DFT results

monoclinic SrAg3Ga2 (100) surface [C2/m], slab thickness = 14.8 Å by hybrid DFT (HSE06) => work function 3.3 eV
trigonal SnTe2 (0001) surface [P-3m1], slab thickness = 22.8 Å by hybrid DFT (HSE06) => work function 5.1 eV
Mo2RuNi, (100) film, t_film ≈ 8 Å, surface ∥ parent {110}_tet, Pt replacing the outermost Ni by DFT (PBEsol) => work function 4.7 eV
LiO3 [Imm2], (010) surface, 5.0 Å film by optB88-vdW (remark: doubtful) => work function 6.6 eV
tetragonal SrNi4P2 (001) surface [P4_2/mnm], slab thickness = 8.7 Å by vdW-DF3-opt2 => work function 3.8 eV
tetragonal Pd7GaAs2 (100) surface [I4/mmm], slab thickness = 3.9 Å by hybrid DFT (HSE06) => work function 4.7 eV
cubic V (10-10) surface [Im-3m], slab thickness = 11.1 Å by DFT (LDA) => work function 4.2 eV [observed: V (Im-3m): work function = 4.44 eV (contact potential)]
monoclinic WPt2Ni2 (110) surface [C2/m], slab thickness = 9.5 Å by DFT (r2SCAN) => work function 5.0 eV
FePt2Ga [I4/mmm], (100) surface, 5.8 Å film by SCAN+rVV10 => work function 5.2 eV
tetragonal MoFe2Pt3 (110) surface [P4/mmm], slab thickness = 7.6 Å by DFT (r2SCAN) => work function 4.9 eV
hexagonal Ta4AuC2As (11-20) surface [P-6m2], slab thickness = 8.1 Å by r2SCAN+SOC => work function 4.2 eV
MoPtNi2 [I4/mmm], (100) surface, 9.3 Å film by DFT (r2SCAN) => work function 4.9 eV
trigonal Ca2Ni3CuSi2 (11-20) surface [P3m1], slab thickness = 9.9 Å by DFT (r2SCAN) => work function 3.9 eV
Y6RuSb2 [P-62m], (10-10) surface, 21.1 Å film by DFT (r2SCAN) => work function 3.0 eV
LaYInGa, (110) film, ca. 8 Å thick, outermost indium exchanged for thallium by MGGAC => work function 3.5 eV
tetragonal V5S4 (101) surface [I4/m], slab thickness = 5.9 Å by DFT (r2SCAN) => work function 3.8 eV